Calculated properties

Calculations on the reaction Zr* + F* + H2O(g) → Zr(OH)* + HF(g) at a top Zr atom (originally bonded to 6 F) on (100) surface of β-ZrF4 (1.54 nm^2 surface supercell) with RPBE//r2SCAN+rVV10 (remark: not checked against measurements) yield a reaction energy of the ligand's uptake of 0.34 eV.

Calculations on the aqueous species Ag(C2O4)(OH)²⁻ (linear, singlet, ligand bound by 1 carboxyl O; ligand, in any protonation state: oxalate) with B3LYP-D4/C-PCM with no outer waters yield a length of the O–H bond to the most positive H atom of 0.969 angstrom, a vibrational ZPE of 95.1 kJ/mol and a coordination number of Ag of 2.